Calculated properties

V_O near the SiO2/relaxed Si0.25Ge0.75(001) interface, z = 4.0 Å into a-SiO2 (z = 0 at interface 1), bonding neighbors: 2 Si by HISS (remark: one site in one model; one charge is only metastable; not converged with the cell's size; the same calculation in HSE06 missed its lab check) => trap energy E_T − E_V for the +2/+1 transition, with respect to the Si0.25Ge0.75 valence band -0.64 eV, trap energy E_T − E_V for the +2/0 transition, with respect to the Si0.25Ge0.75 valence band -1.63 eV